Relaxed structures from a DFT study of H2O adsorbed on Ru(10-15) precovered with 1.8 PhEt per nm²

They can include metastable forms and reference structures, such as a clean host or a free molecule. Learned potentials proposed many of the starting structures, and made any amorphous part.

A slab (C24H32ORu100), relaxed in rev-vdW-DF2 with the first 50 atoms held:
157
Lattice="14.2115 0 0 -6.4626 11.9131 0 0 0 25" pbc="T T F"
Ru 7.378 0.919 6
Ru 6.086 3.301 6
Ru 4.793 5.684 6
Ru 3.501 8.067 6
Ru 2.208 10.449 6
Ru 0.273 0.148 6.134
Ru -1.02 2.53 6.134
Ru -2.312 4.913 6.134
Ru -3.605 7.296 6.134
Ru -4.897 9.678 6.134
Ru 4.793 1.058 6.803
Ru 3.501 3.441 6.803
Ru 2.208 5.824 6.803
Ru 0.916 8.206 6.803
Ru -0.377 10.589 6.803
Ru 11.899 0.287 6.937
Ru 10.607 2.67 6.937
Ru 9.314 5.053 6.937
Ru 8.022 7.435 6.937
Ru 6.729 9.818 6.937
Ru 2.208 1.198 7.607
Ru 0.916 3.581 7.607
Ru -0.377 5.963 7.607
Ru -1.669 8.346 7.607
Ru -2.962 10.729 7.607
Ru 9.314 0.427 7.741
Ru 8.022 2.81 7.741
Ru 6.729 5.192 7.741
Ru 5.437 7.575 7.741
Ru 4.144 9.957 7.741
Ru -0.377 1.338 8.411
Ru -1.669 3.72 8.411
Ru -2.962 6.103 8.411
Ru -4.254 8.485 8.411
Ru -5.547 10.868 8.411
Ru 6.729 0.567 8.544
Ru 5.437 2.949 8.544
Ru 4.144 5.332 8.544
Ru 2.852 7.714 8.544
Ru 1.559 10.097 8.544
Ru 11.25 1.477 9.214
Ru 9.957 3.86 9.214
Ru 8.665 6.242 9.214
Ru 7.372 8.625 9.214
Ru 6.08 11.008 9.214
Ru 4.144 0.706 9.348
Ru 2.852 3.089 9.348
Ru 1.559 5.471 9.348
Ru 0.267 7.854 9.348
Ru -1.026 10.237 9.348
Ru 8.673 1.626 10.01
Ru 7.382 3.998 10.009
Ru 6.082 6.385 10.01
Ru 4.786 8.763 10.028
Ru 3.5 11.151 10.008
Ru 1.569 0.848 10.136
Ru 0.279 3.226 10.118
Ru -1.013 5.618 10.12
Ru -2.307 8 10.115
Ru -3.602 10.385 10.132
Ru 6.095 1.766 10.789
Ru 4.79 4.137 10.785
Ru 3.497 6.521 10.78
Ru 2.215 8.908 10.772
Ru 0.909 11.288 10.783
Ru 13.186 0.991 10.937
Ru 11.886 3.346 10.947
Ru 9.311 8.13 10.944
Ru 10.585 5.76 10.95
Ru 8.005 10.502 10.968
Ru 3.469 1.89 11.646
Ru 2.176 4.28 11.641
Ru 0.878 6.656 11.604
Ru -0.407 9.034 11.636
Ru -1.688 11.419 11.646
Ru 10.573 1.121 11.728
Ru 9.294 3.502 11.732
Ru 7.993 5.872 11.72
Ru 6.705 8.275 11.704
Ru 5.412 10.635 11.705
Ru 0.916 2.052 12.337
Ru -0.419 4.442 12.307
Ru -1.685 6.769 12.317
Ru -2.955 9.192 12.311
Ru -4.284 11.544 12.339
Ru 7.987 1.238 12.467
Ru 6.684 3.634 12.466
Ru 5.415 5.985 12.456
Ru 2.792 10.798 12.457
Ru 4.108 8.388 12.57
Ru 11.306 4.6 13.064
Ru 7.416 11.763 13.139
Ru 5.455 1.415 13.245
Ru 12.58 2.255 13.197
Ru 4.193 3.79 13.21
Ru 10.037 6.953 13.167
Ru 8.73 9.321 13.16
Ru 0.302 10.982 13.209
Ru 2.855 6.084 13.293
Ru 1.499 8.621 13.287
H 7.444 6.365 14.667
C 4.502 7.584 14.816
C 4.017 8.924 14.767
H -1.826 9.51 14.835
H 4.739 9.74 14.839
H 11.01 0.031 14.875
C 0.036 2.087 14.944
H 0.961 2.68 14.916
C 8.288 7.034 14.858
H 5.581 7.428 14.876
C 11.939 0.593 14.993
C 8.041 8.449 15.029
C 0.169 0.647 15.12
C 2.626 9.188 15.133
H -3.23 11.576 15.093
H 7.025 1.317 15.25
C 11.836 1.992 15.239
H 6.41 2.74 15.21
C 9.537 6.453 15.204
H 7.024 8.781 15.246
C 6.714 11.786 15.185
C -1.178 2.782 15.269
H 3.317 3.597 15.328
H -0.374 4.766 15.255
C 3.668 6.467 15.252
C -3.552 7.338 15.317
O 6.182 1.803 15.415
H 9.612 5.388 15.439
C 2.256 6.735 15.354
C 1.754 8.092 15.396
C -3.746 8.755 15.403
C 9.154 9.296 15.365
H 1.123 0.275 15.491
H 10.863 2.44 15.453
H -2.116 4.69 15.541
H 2.367 10.187 15.486
H 5.321 5.156 15.598
H -2.569 6.944 15.581
H 6.69 10.787 15.622
C -2.533 9.604 15.691
C -1.154 4.193 15.789
H 1.605 5.958 15.765
H -5.23 10.285 15.781
H 0.788 8.275 15.879
C -2.781 11.08 15.972
C 4.35 5.389 16.076
H -1.831 11.597 16.173
C 3.568 4.096 16.293
H -2 9.139 16.542
H 2.613 4.271 16.811
H -3.438 11.23 16.843
H 4.152 3.378 16.885
H 4.588 5.827 17.066
C -0.92 4.248 17.304
H 0.04 3.776 17.565
H -0.898 5.289 17.661
H -1.715 3.715 17.847

A slab (C24H32ORu100), relaxed in rev-vdW-DF2 with the first 50 atoms held:
157
Lattice="14.2115 0 0 -6.4626 11.9131 0 0 0 25" pbc="T T F"
Ru 7.378 0.919 6
Ru 6.086 3.301 6
Ru 4.793 5.684 6
Ru 3.501 8.067 6
Ru 2.208 10.449 6
Ru 0.273 0.148 6.134
Ru -1.02 2.53 6.134
Ru -2.312 4.913 6.134
Ru -3.605 7.296 6.134
Ru -4.897 9.678 6.134
Ru 4.793 1.058 6.803
Ru 3.501 3.441 6.803
Ru 2.208 5.824 6.803
Ru 0.916 8.206 6.803
Ru -0.377 10.589 6.803
Ru 11.899 0.287 6.937
Ru 10.607 2.67 6.937
Ru 9.314 5.053 6.937
Ru 8.022 7.435 6.937
Ru 6.729 9.818 6.937
Ru 2.208 1.198 7.607
Ru 0.916 3.581 7.607
Ru -0.377 5.963 7.607
Ru -1.669 8.346 7.607
Ru -2.962 10.729 7.607
Ru 9.314 0.427 7.741
Ru 8.022 2.81 7.741
Ru 6.729 5.192 7.741
Ru 5.437 7.575 7.741
Ru 4.144 9.957 7.741
Ru -0.377 1.338 8.411
Ru -1.669 3.72 8.411
Ru -2.962 6.103 8.411
Ru -4.254 8.485 8.411
Ru -5.547 10.868 8.411
Ru 6.729 0.567 8.544
Ru 5.437 2.949 8.544
Ru 4.144 5.332 8.544
Ru 2.852 7.714 8.544
Ru 1.559 10.097 8.544
Ru 11.25 1.477 9.214
Ru 9.957 3.86 9.214
Ru 8.665 6.242 9.214
Ru 7.372 8.625 9.214
Ru 6.08 11.008 9.214
Ru 4.144 0.706 9.348
Ru 2.852 3.089 9.348
Ru 1.559 5.471 9.348
Ru 0.267 7.854 9.348
Ru -1.026 10.237 9.348
Ru 8.673 1.626 10.01
Ru 7.382 3.998 10.009
Ru 6.082 6.385 10.01
Ru 4.787 8.763 10.028
Ru 3.5 11.151 10.008
Ru 1.57 0.848 10.136
Ru 0.279 3.227 10.118
Ru -1.012 5.618 10.12
Ru -2.306 8 10.115
Ru -3.602 10.385 10.131
Ru 6.095 1.766 10.789
Ru 4.79 4.137 10.786
Ru 3.497 6.521 10.78
Ru 2.215 8.908 10.772
Ru 0.909 11.288 10.783
Ru 13.186 0.991 10.937
Ru 11.886 3.347 10.946
Ru 9.311 8.13 10.943
Ru 10.585 5.76 10.95
Ru 8.005 10.502 10.968
Ru 3.47 1.89 11.646
Ru 2.177 4.281 11.641
Ru 0.879 6.656 11.605
Ru -0.406 9.034 11.636
Ru -1.688 11.419 11.646
Ru 10.573 1.121 11.728
Ru 9.294 3.502 11.732
Ru 7.993 5.872 11.72
Ru 6.705 8.275 11.704
Ru 5.412 10.635 11.704
Ru 0.916 2.052 12.336
Ru -0.418 4.441 12.307
Ru -1.684 6.769 12.317
Ru -2.955 9.192 12.311
Ru -4.283 11.544 12.338
Ru 7.987 1.238 12.467
Ru 6.685 3.634 12.466
Ru 5.415 5.985 12.456
Ru 2.792 10.799 12.457
Ru 4.107 8.387 12.569
Ru 11.306 4.6 13.064
Ru 7.417 11.763 13.14
Ru 5.456 1.415 13.245
Ru 12.58 2.254 13.195
Ru 4.193 3.79 13.211
Ru 10.038 6.953 13.167
Ru 8.731 9.321 13.16
Ru 0.302 10.982 13.209
Ru 2.855 6.085 13.295
Ru 1.501 8.621 13.287
H 7.45 6.362 14.673
C 4.502 7.567 14.821
C 4.026 8.91 14.767
H -1.825 9.515 14.83
H 4.753 9.721 14.839
C 0.023 2.093 14.95
H 0.94 2.698 14.927
C 8.293 7.033 14.861
H 5.58 7.404 14.878
H 4.561 11.907 14.873
C 11.945 0.568 14.993
C 8.044 8.448 15.03
C 0.173 0.654 15.121
C 2.636 9.184 15.131
H -3.231 11.58 15.083
H 7.026 1.318 15.249
C 11.824 1.967 15.23
H 6.415 2.743 15.206
C 9.543 6.455 15.206
H 7.026 8.778 15.246
C 6.728 11.779 15.189
C -1.201 2.772 15.271
H 3.299 3.585 15.326
H -0.416 4.764 15.273
C 3.66 6.457 15.258
C -3.547 7.343 15.314
O 6.184 1.806 15.413
H 10.843 2.402 15.437
H 9.621 5.391 15.441
C 2.249 6.734 15.354
C 1.756 8.095 15.396
C -3.743 8.759 15.399
C 9.155 9.298 15.363
H 1.133 0.292 15.486
H -2.162 4.67 15.533
H 2.383 10.186 15.482
H 5.304 5.137 15.607
H -2.562 6.95 15.576
H 6.718 10.779 15.626
C -2.532 9.611 15.686
C -1.198 4.182 15.793
H 1.592 5.961 15.762
H -5.23 10.287 15.779
H 0.793 8.286 15.88
C -2.781 11.087 15.963
C 4.333 5.374 16.082
H -1.832 11.605 16.163
C 3.545 4.084 16.293
H -1.998 9.148 16.538
H 2.587 4.261 16.805
H -3.437 11.238 16.834
H 4.124 3.363 16.888
H 4.571 5.808 17.074
C -0.986 4.237 17.312
H -0.026 3.773 17.587
H -0.98 5.277 17.671
H -1.784 3.696 17.843

A slab (C24H32ORu100), relaxed in rev-vdW-DF2 with the first 50 atoms held:
157
Lattice="14.2115 0 0 -6.4626 11.9131 0 0 0 25" pbc="T T F"
Ru 7.378 0.919 6
Ru 6.086 3.301 6
Ru 4.793 5.684 6
Ru 3.501 8.067 6
Ru 2.208 10.449 6
Ru 0.273 0.148 6.134
Ru -1.02 2.53 6.134
Ru -2.312 4.913 6.134
Ru -3.605 7.296 6.134
Ru -4.897 9.678 6.134
Ru 4.793 1.058 6.803
Ru 3.501 3.441 6.803
Ru 2.208 5.824 6.803
Ru 0.916 8.206 6.803
Ru -0.377 10.589 6.803
Ru 11.899 0.287 6.937
Ru 10.607 2.67 6.937
Ru 9.314 5.053 6.937
Ru 8.022 7.435 6.937
Ru 6.729 9.818 6.937
Ru 2.208 1.198 7.607
Ru 0.916 3.581 7.607
Ru -0.377 5.963 7.607
Ru -1.669 8.346 7.607
Ru -2.962 10.729 7.607
Ru 9.314 0.427 7.741
Ru 8.022 2.81 7.741
Ru 6.729 5.192 7.741
Ru 5.437 7.575 7.741
Ru 4.144 9.957 7.741
Ru -0.377 1.338 8.411
Ru -1.669 3.72 8.411
Ru -2.962 6.103 8.411
Ru -4.254 8.485 8.411
Ru -5.547 10.868 8.411
Ru 6.729 0.567 8.544
Ru 5.437 2.949 8.544
Ru 4.144 5.332 8.544
Ru 2.852 7.714 8.544
Ru 1.559 10.097 8.544
Ru 11.25 1.477 9.214
Ru 9.957 3.86 9.214
Ru 8.665 6.242 9.214
Ru 7.372 8.625 9.214
Ru 6.08 11.008 9.214
Ru 4.144 0.706 9.348
Ru 2.852 3.089 9.348
Ru 1.559 5.471 9.348
Ru 0.267 7.854 9.348
Ru -1.026 10.237 9.348
Ru 8.67 1.625 10.004
Ru 7.382 3.998 10.006
Ru 6.083 6.387 10.009
Ru 4.787 8.762 10.031
Ru 3.502 11.151 10.004
Ru 1.569 0.848 10.127
Ru 0.277 3.231 10.115
Ru -1.013 5.622 10.129
Ru -2.308 7.997 10.118
Ru -3.596 10.384 10.132
Ru 6.091 1.766 10.789
Ru 4.791 4.139 10.784
Ru 3.494 6.524 10.786
Ru 2.212 8.908 10.772
Ru 0.91 11.29 10.78
Ru 13.178 0.979 10.918
Ru 11.891 3.355 10.922
Ru 9.311 8.133 10.949
Ru 10.588 5.76 10.952
Ru 8.012 10.493 10.959
Ru 3.476 1.895 11.65
Ru 2.181 4.271 11.645
Ru 0.882 6.647 11.605
Ru -0.409 9.028 11.638
Ru -1.685 11.418 11.646
Ru 10.574 1.106 11.741
Ru 9.29 3.497 11.729
Ru 7.994 5.868 11.716
Ru 6.706 8.276 11.704
Ru 5.415 10.643 11.714
Ru -0.43 4.44 12.326
Ru -1.694 6.768 12.326
Ru -2.951 9.195 12.312
Ru -4.277 11.532 12.329
Ru 0.871 2.038 12.371
Ru 7.989 1.24 12.464
Ru 6.694 3.635 12.463
Ru 5.413 5.988 12.453
Ru 2.802 10.802 12.45
Ru 4.111 8.402 12.584
Ru 12.532 2.22 13.125
Ru 11.285 4.585 13.066
Ru 7.424 11.747 13.127
Ru 5.457 1.417 13.246
Ru 4.207 3.8 13.211
Ru 10.033 6.946 13.168
Ru 8.748 9.33 13.168
Ru 0.303 10.982 13.205
Ru 2.88 6.085 13.299
Ru 1.485 8.621 13.279
C 0.863 2.162 14.593
H 7.28 6.604 14.619
H 1.841 2.623 14.767
C -0.308 3.002 14.818
C 4.512 7.792 14.795
C 3.905 9.08 14.775
H 4.545 9.966 14.831
C 0.733 0.744 14.921
H -0.14 4.086 14.912
C 8.181 7.176 14.85
H 5.597 7.745 14.883
H -1.696 9.173 14.857
C 8.081 8.593 15.082
C 2.499 9.218 15.145
H 1.65 0.219 15.186
C 12.51 1.047 15.215
H 7.04 1.296 15.234
H 9.805 2.409 15.152
H 6.427 2.721 15.22
C 9.36 6.446 15.158
C 3.776 6.593 15.22
H -2.802 11.382 15.183
C 13.674 0.185 15.253
C 12.648 2.474 15.266
H 11.528 4.313 15.266
H 9.306 5.371 15.33
H 7.111 9.027 15.337
O 6.198 1.781 15.411
H 3.791 3.655 15.4
C 2.351 6.737 15.359
C -3.643 7.191 15.362
C 1.726 8.042 15.382
C -3.674 8.614 15.438
C -4.915 9.309 15.368
H 11.544 0.606 15.466
H 2.158 10.185 15.519
H 5.549 5.441 15.575
H -2.725 6.679 15.657
C -2.372 9.32 15.729
H 1.779 5.912 15.796
H 0.739 8.133 15.846
H -4.964 10.317 15.772
H 7.136 11.143 15.78
C 11.612 3.38 15.892
C 10.23 2.77 16.104
C 4.567 5.604 16.059
C -2.446 10.806 16.053
C 3.922 4.253 16.334
H -1.444 11.192 16.294
H 9.54 3.515 16.527
H -1.882 8.774 16.558
H 10.273 1.929 16.813
H 2.924 4.343 16.789
H 12.009 3.751 16.858
H -3.1 11.013 16.915
H 4.548 3.644 17.002
H 4.779 6.097 17.029

A slab (C24H32ORu100), relaxed in rev-vdW-DF2 with the first 50 atoms held:
157
Lattice="14.2115 0 0 -6.4626 11.9131 0 0 0 25" pbc="T T F"
Ru 7.378 0.919 6
Ru 6.086 3.301 6
Ru 4.793 5.684 6
Ru 3.501 8.067 6
Ru 2.208 10.449 6
Ru 0.273 0.148 6.134
Ru -1.02 2.53 6.134
Ru -2.312 4.913 6.134
Ru -3.605 7.296 6.134
Ru -4.897 9.678 6.134
Ru 4.793 1.058 6.803
Ru 3.501 3.441 6.803
Ru 2.208 5.824 6.803
Ru 0.916 8.206 6.803
Ru -0.377 10.589 6.803
Ru 11.899 0.287 6.937
Ru 10.607 2.67 6.937
Ru 9.314 5.053 6.937
Ru 8.022 7.435 6.937
Ru 6.729 9.818 6.937
Ru 2.208 1.198 7.607
Ru 0.916 3.581 7.607
Ru -0.377 5.963 7.607
Ru -1.669 8.346 7.607
Ru -2.962 10.729 7.607
Ru 9.314 0.427 7.741
Ru 8.022 2.81 7.741
Ru 6.729 5.192 7.741
Ru 5.437 7.575 7.741
Ru 4.144 9.957 7.741
Ru -0.377 1.338 8.411
Ru -1.669 3.72 8.411
Ru -2.962 6.103 8.411
Ru -4.254 8.485 8.411
Ru -5.547 10.868 8.411
Ru 6.729 0.567 8.544
Ru 5.437 2.949 8.544
Ru 4.144 5.332 8.544
Ru 2.852 7.714 8.544
Ru 1.559 10.097 8.544
Ru 11.25 1.477 9.214
Ru 9.957 3.86 9.214
Ru 8.665 6.242 9.214
Ru 7.372 8.625 9.214
Ru 6.08 11.008 9.214
Ru 4.144 0.706 9.348
Ru 2.852 3.089 9.348
Ru 1.559 5.471 9.348
Ru 0.267 7.854 9.348
Ru -1.026 10.237 9.348
Ru 8.665 1.621 10.036
Ru 7.381 4.003 10.017
Ru 6.083 6.389 9.989
Ru 4.798 8.771 10.01
Ru 3.499 11.148 10.012
Ru 1.572 0.851 10.132
Ru 0.279 3.235 10.111
Ru -1.006 5.615 10.12
Ru -2.307 8.002 10.12
Ru -3.608 10.379 10.125
Ru 6.078 1.759 10.776
Ru 4.789 4.144 10.784
Ru 3.502 6.528 10.796
Ru 2.203 8.912 10.797
Ru 0.913 11.293 10.783
Ru 10.585 5.75 10.928
Ru 9.307 8.127 10.925
Ru 13.186 0.99 10.954
Ru 11.889 3.346 10.95
Ru 8.004 10.521 10.966
Ru 3.472 1.881 11.631
Ru 0.901 6.663 11.637
Ru -0.399 9.041 11.647
Ru -1.71 11.394 11.61
Ru 10.581 1.119 11.71
Ru 9.297 3.506 11.725
Ru 2.187 4.277 11.651
Ru 7.987 5.882 11.735
Ru 6.716 8.266 11.701
Ru 5.424 10.647 11.698
Ru 0.924 2.054 12.31
Ru -0.416 4.423 12.312
Ru -1.685 6.753 12.305
Ru -4.301 11.568 12.334
Ru -2.98 9.147 12.391
Ru 6.68 3.66 12.46
Ru 5.398 5.987 12.46
Ru 4.112 8.403 12.49
Ru 2.809 10.768 12.453
Ru 7.969 1.261 12.571
Ru 11.309 4.587 13.062
Ru 10.02 6.909 13.141
Ru 8.694 9.346 13.141
Ru 12.6 2.255 13.177
Ru 4.159 3.846 13.216
Ru 2.9 6.182 13.225
Ru 1.596 8.541 13.231
Ru 7.427 11.781 13.17
Ru 5.335 1.45 13.272
Ru 0.308 10.876 13.306
H 5.968 8.86 14.19
H 10.917 0.051 14.62
C -2.932 8.996 14.641
H 2.017 2.435 14.724
O 5.106 8.676 14.656
C 8.309 0.937 14.779
C 7.486 2.1 14.819
H 7.97 3.082 14.85
H -0.83 7.247 14.817
H 5.121 7.703 14.803
H -1.972 9.499 14.793
C 11.842 0.575 14.85
H 9.379 1.091 14.894
C -4.131 9.784 14.914
C -2.963 7.567 14.98
H -3.986 10.849 15.109
C 6.534 11.675 15.122
C 6.093 2.009 15.207
C 11.808 1.964 15.162
H 0.89 4.632 15.21
C 8.8 7.71 15.202
H 3.19 10.479 15.225
C 1.316 11.539 15.194
C 0.03 0.445 15.327
C 10.005 6.946 15.303
C 8.853 9.149 15.275
C 5.519 0.705 15.365
C 0.059 1.88 15.396
H 10.866 2.482 15.354
C -1.148 2.622 15.386
H -1.743 5.832 15.353
H 7.85 7.21 15.399
H 1.386 8.673 15.431
H 6.369 10.648 15.449
C -0.093 11.446 15.41
C -1.678 6.931 15.456
C 1.386 2.553 15.637
H 5.608 2.897 15.62
H -1.134 3.671 15.677
H 9.985 5.942 15.738
H -5.576 11.828 15.742
H 4.512 0.618 15.783
H 8.066 9.687 15.803
H -0.492 10.557 15.908
C 2.31 10.618 15.879
C 1.341 4.029 16.016
H 2.363 4.411 16.165
C 1.805 9.246 16.296
H 1.919 1.971 16.413
H 2.623 8.641 16.711
H 2.683 11.145 16.781
H 0.774 4.197 16.945
C -1.39 7.298 16.919
H -1.333 8.39 17.049
H 1 9.303 17.043
H -0.433 6.866 17.248
H -2.186 6.924 17.581
